DFT results

Within a mean-field microkinetic model on optB88-vdW//rev-vdW-DF2 (worse than guessing on published processes), thermal ALD of CuAl2 on Al-terminated θ-CuAl2(001) from Cu(P(CH3)3)(acac), then AlI3, then H2 (doses: 10 Pa for 2 s then 100 Pa for 10 s then 100 Pa for 10 s, with 5 s purges, acac: acetylacetonate) (remark: this model missed its lab check; the precursor already loosens a ligand as it lands; the model has no sink for the precursor's carbon, so any that stays limits growth; saturation is unsure, as dense layers rebuild the surface; no growth of CuAl2; that may be false, as this functional puts deposition too far uphill) is found to have a net Al growth per cycle (400 °C) of -0.0092 atoms/nm² and a net Cu growth per cycle (400 °C) of 0.00 atoms/nm².
thermal ALD of CoAl on Al/Co-terminated CoAl(110) from Co(acac)2, then AlI3, then H2 (doses: 10 Pa for 2 s then 100 Pa for 10 s then 100 Pa for 10 s, with 5 s purges, acac: acetylacetonate) was studied in a mean-field microkinetic model on RPBE//rev-vdW-DF2 (worse than guessing on published processes) (remark: this model missed its lab check; the model has no sink for the precursor's carbon, so any that stays limits growth; no growth of CoAl; that may be false, as this functional puts deposition too far uphill), where its net Al growth per cycle (100 °C) equals 0.00 atoms/nm², its net Co growth per cycle (100 °C) equals 0.00 atoms/nm², its net Al growth per cycle (200 °C) equals 0.00 atoms/nm², its net Co growth per cycle (200 °C) equals 0.00 atoms/nm², its net Al growth per cycle (300 °C) equals 0.00 atoms/nm² and its net Co growth per cycle (300 °C) equals 0.00 atoms/nm².